DFT results

Calculations on tetragonal BiNi₂Sc₅ (I4/mcm) with DFT (r2SCAN) yield a formation energy from the elements of -0.48 eV per atom. With r²SCAN+rVV10, we obtain for trigonal SnLi₂Cl₆ (P-31m) a formation energy from the elements of -1.65 eV per atom. Calculations on tetragonal Pd₃MnLa₂As₄ (P-4m2) with DFT (r2SCAN) yield a formation energy from the elements of -0.98 eV per atom. Calculations on monoclinic Ag₃Cl₃F₂ (Cm) with DFT (r2SCAN) yield a formation energy from the elements of -0.82 eV per atom. Calculations on orthorhombic In₅Pt₃La₂ (Cmc2₁) with DFT (r2SCAN) yield a formation energy from the elements of -0.89 eV per atom. With DFT (r2SCAN), we obtain for YbTiSbO6 (P312) a formation energy from the elements of -2.70 eV per atom. Calculations on Lu2Co2O7 (I41/a) with r²SCAN+U yield a formation energy from the elements of -2.31 eV per atom. With DFT (r2SCAN), we obtain for orthorhombic KVO₂(SO₄)·H₂O (P2₁2₁2₁) a formation energy from the elements of -1.82 eV per atom. With DFT (r2SCAN), we obtain for Ca3MgAg (P21/m) a formation energy from the elements of -0.11 eV per atom. Calculations on orthorhombic Ga₃CoY₄ (Pmm2) with DFT (r2SCAN) yield a formation energy from the elements of -0.54 eV per atom. Calculations on trigonal RuBaTeO₆ (P312) with DFT (r2SCAN) yield a formation energy from the elements of -1.71 eV per atom. With r²SCAN+U, we obtain for RbLiUBr5 (C2/c) a formation energy from the elements of -1.83 eV per atom. With DFT (r2SCAN), we obtain for cubic Co₂Mg₃Si (Fd-3m) a formation energy from the elements of -0.17 eV per atom. Calculations on cubic Zn₂AgSc (Fm-3m) with DFT (r2SCAN) yield a formation energy from the elements of -0.28 eV per atom. Calculations on monoclinic GaIr₂Ca₈ (C2/m) with DFT (r2SCAN) yield a formation energy from the elements of -0.28 eV per atom. Calculations on tetragonal Ru₅Sc₂SiB₂ (P4/mbm) with DFT (r2SCAN) yield a formation energy from the elements of -0.71 eV per atom. Calculations on monoclinic In₃Ni₂Y₂ (C2/m) with DFT (r2SCAN) yield a formation energy from the elements of -0.48 eV per atom. With r²SCAN+rVV10, we obtain for triclinic C₁₆H₁₄N₂O₁₀ (P-1) a formation energy from the elements of -0.51 eV per atom. With DFT (r2SCAN), we obtain for Cu3Te4 (C2/m) a formation energy from the elements of -0.01 eV per atom. With r²SCAN+rVV10, we obtain for triclinic C₇H₁₇EuO₁₁ (P-1) a formation energy from the elements of -1.00 eV per atom. Calculations on RbTlGeOSeS (C2/m) with r²SCAN+rVV10 yield a formation energy from the elements of -1.10 eV per atom. With DFT (r2SCAN), we obtain for Na2PtO3 (Fddd) a formation energy from the elements of -1.33 eV per atom. With DFT (r2SCAN), we obtain for orthorhombic RhFe₃ (Immm) a formation energy from the elements of -0.15 eV per atom. Calculations on tetragonal Ga₃Cu₁₂Ge (P4/mmm) with DFT (r2SCAN) yield a formation energy from the elements of -0.06 eV per atom. Calculations on Zn(BF4)2 (C2/c) with r²SCAN+rVV10 yield a formation energy from the elements of -2.91 eV per atom. With DFT (r2SCAN), we obtain for monoclinic Pt₄Y₃Si₆ (P2₁/m) a formation energy from the elements of -1.10 eV per atom. Calculations on monoclinic Pt₂BaAs₂ (P2₁/m) with DFT (r2SCAN) yield a formation energy from the elements of -0.85 eV per atom. Calculations on ZrCo4Ga (F-43m) with DFT (r2SCAN) yield a formation energy from the elements of -0.20 eV per atom. Calculations on orthorhombic Pt₃Ni (Imm2) with DFT (r2SCAN) yield a formation energy from the elements of -0.03 eV per atom. With DFT (r2SCAN), we obtain for tetragonal In₃AgY₄ (P4/mmm) a formation energy from the elements of -0.54 eV per atom. With r²SCAN+rVV10, we obtain for CsInThCl6 (P-31c) a formation energy from the elements of -2.15 eV per atom. With DFT (r2SCAN), we obtain for monoclinic Na₅Ca₂AlP₄O₁₆ (Cc) a formation energy from the elements of -2.74 eV per atom.